wurtzite ZnO, Mg substituting for Zn complexed with Ag substituting for Zn, charge -1, atom: Ag with 4 O at 2.28 to 2.30 Å, part of the defect | HSE06 ΔSCF on r2SCAN geometries (remark: such values missed their lab check, which had only other elements) | Ag 3d core-level binding energy shift relative to substitutional Ag on the Zn site in charge state -1: 0.05 eV